DFT results

## thermal ALD of PtSi on Si-terminated PtSi(011) (axes b < a < c) from Pt(CH3)2(CO)2, then SiH2Cl2, doses: 10 Pa for 2 s then 100 Pa for 10 s, with 5 s purges
a mean-field microkinetic model on optB88-vdW//rev-vdW-DF2 (worse than guessing on published processes) results
remark: this model missed its lab check; growth from the precursor alone may be false; the model has no sink for the precursor's carbon, so any that stays limits growth; saturation is unsure, as dense layers rebuild the surface; no growth of PtSi, with solid C favoured; that may be false, as this functional puts deposition too far uphill; not yet steady
net Pt growth per cycle (200 °C): 0.013 atoms/nm²
net Si growth per cycle (200 °C): 0.013 atoms/nm²